We ran PET-OMat-S (machine-learned potential) on Ag2Cu2Zn in R-3m and found that its C44 is 22.51 GPa, its νH is 0.384, its longitudinal wave speed cL in a polycrystal is 3.926 km/s, its shear sound speed (polycrystalline) is 1.706 km/s and its elastic Debye temperature θD is 233.2 K. When CoAgAu5 intermetallic in R3m is calculated with EAM (force field), the bulk elastic modulus is 159 GPa. When Na4SO5 in I4 is calculated with DFT-PBEsol, the calculated smallest direct gap is 2.015 eV. When TaFe4Au in F-43m is calculated with DFT-PBEsol, the lowest zone-center optical phonon frequency (negative if imaginary) is 132.0 1/cm. We ran MACE-MPA-0 (machine-learned potential) on MnIr2Sn4 in R-3m (on the lattice of MnIr2Al4) and found that its C44 is 48.62 GPa, its νH is 0.426, its longitudinal wave speed cL in a polycrystal is 5.489 km/s, its shear sound speed (polycrystalline) is 1.965 km/s and its elastic Debye temperature θD is 269.2 K. When the lanthanum nickel zinc antimonide La2Ni3ZnSb4 in P-4m2 (ε = +1% along [110], all other strain components zero) is calculated with DFT-HSE06 (remark: doubtful: the average over energy may be far from the value at the Fermi level itself, and can even change the other way), the near-Fermi-level density of states (DOS, window half-width ≈ 0.2 eV) is 0.266 states/eV per atom. We ran rev-vdW-DF2 on ordered AlTe0.5Se0.5 in P-6m2 and found that its hole effective mass (harmonic mean over directions) is 0.321 m0. We ran DFT-r2SCAN on the calcium tantalum cobalt silicide Ca2TaCo4Si3 in P-4m2 and found that its heat of formation is -0.38 eV atom⁻¹. When MgZn3Cd6S2Te8 in P1 is calculated with DFT-r2SCAN, the hole effective mass (harmonic mean over directions) is 0.455 m0. We ran DFT-PBEsol on Zr3Au2In in P4/mmm (-1% uniaxial strain along [001]) and found that its near-Fermi-level density of states (DOS, window half-width ≈ 0.2 eV) is 0.854 states/eV per atom and its stress along the uniaxial loading direction (positive for tension) is -0.805 GPa. When TaPt5 intermetallic in P-62m is calculated with BEEF-vdW, the atomic volume is 16.1 Å³ per atom. When the niobium zirconium titanium oxide NbZrTi2O8 in P422 is calculated with SevenNet-l3i5 (machine-learned potential), the lowest zone-center optical phonon frequency (negative if imaginary) is -68.44 1/cm. When ordered CdS0.8Se0.2 in I4/m (uniaxial strain ε = +1% along [001]) is calculated with mBJ, the median optical excitation energy is 5.523 eV. We ran PBEsol+D3 on TlHO in P-1 and found that its near-Fermi-level density of states (DOS, window half-width ≈ 0.2 eV) is 0.476 states/eV per atom. We ran DFT-r2SCAN on the potassium gold titanium selenide K2Au2TiSe4 in C222 and found that its heat of formation is -0.99 eV atom⁻¹. We ran DFT-r2SCAN on CaB6 (calcium hexaboride) in Pm-3m (at the lattice parameters of BaB6) and found that its average nearest-neighbour interatomic distance is 1.941 Å and its average distance from the Ca site to its 24 nearest neighbors is 3.141 Å. We ran DFT-PBEsol on Si2Te3 (silicon telluride) in P1 and found that its atomic volume is 26.0 Å³ per atom. When Ga4S3Se2Te in Cm is calculated with HSE06+D3(BJ), the near-Fermi-level density of states (DOS, window half-width ≈ 0.2 eV) is 0.107 states/eV per atom. We ran AM05 on La6CoSn2 in P-62m (-0.75% biaxial strain in the (0001) plane) and found that its near-Fermi-level density of states (DOS, window half-width ≈ 0.2 eV) is 1.375 states/eV per atom. When NbPd2 intermetallic in Immm (-1.2% (001) biaxial strain) is calculated with DFT-r2SCAN, the length of lattice vector a is 2.798 Å, the length of lattice vector b is 3.877 Å, the c-axis length is 8.498 Å, the mass per unit volume is 11.02 g cm⁻³, the average nearest-neighbour interatomic distance is 2.775 Å and the minimum first-shell distance around Nb is 2.775 Å. When AuCl3 (gold(III) chloride) in P2_1/c (+3% (001) biaxial strain) is calculated with rev-vdW-DF2, the elastic strain energy is 1.305 meV per atom and the mean in-plane stress σ∥ (positive = tensile) is 0.359 GPa. We ran SevenNet-l3i5 (machine-learned potential) on NbMoRu2Co2 intermetallic in Cm (-1% (001) biaxial strain) and found that its atomic volume is 13.6 Å³ per atom. When AgLaPt2Al2 intermetallic in P-3m1 is calculated with DFT-HSE06 (remark: without LO-TO splitting), the highest optical phonon frequency at Γ is 300 1/cm. We ran DFT-PBEsol on Ni3P2 in P-4m2 (+3% uniaxial strain along [100]) and found that its atomic volume is 11.9 Å³ per atom.